intermetallic PtAu3 (I4/mmm), element: Pt
functional: DFT (r2SCAN)
mean screening shift of Pt 4f7/2: 0.44 eV